Ca₅Cu₂Ga₂As₄S₂ in P6₃mc / r2SCAN+rVV10 / elastic shear modulus: 47 GPa / modulus of elasticity: 114 GPa
ordered W₃Ge₀.₅Si₀.₅ in Pmma, (001) facet / r2SCAN meta-GGA / work function φ: 4.50 eV